First-principles data

| Compound | Case | Theory | Remark | Log10 of the rate constant of the reaction from the adsorbed state in s⁻¹ (250 °C) |
|---|---|---|---|---|
| non-crystalline SiO2 with 4.1 surface OH groups per square nanometer | reaction Ru(PhEt)(Et-chd) → Ru(PhEt)* + Et-chd (Ru(PhEt)(Et-chd) = (1-ethyl-1,4-cyclohexadiene)(ethylbenzene)ruthenium) at a full inhibitor layer of (dimethylamino)trimethylsilane (bound by SiMe3(NMe2) + H* → SiC3H9* + C2H7N; 2.8 per nm²), less one molecule per cell,, 1.45 nm² cell, gas at 10 Pa | transition-state theory on optB88-vdW//r²SCAN+rVV10 | not checked against measurements; from a constrained structure, not a true saddle; one patch of a glass that a learned potential made; the constraint may raise the top; the slab has a lower form; the true top may be higher; with estimated vibrations | -12.4 |
| aminated monoclinic HfO2(001), with 3.8 bridging NH2 and 3.8 bridging OH per nm² | reaction N-H* + Ru(EtCp)2 → N-Ru(EtCp)* + EtCpH (Ru(EtCp)2 = bis(ethylcyclopentadienyl)ruthenium), 1.06 nm² cell, gas at 10 Pa | transition-state theory on ωB97M-V//r²SCAN+rVV10 | r2SCAN+rVV10 missed its lab check on sticking probabilities; crowded by its periodic images; the slab has a lower form; with estimated vibrations | -12.8 |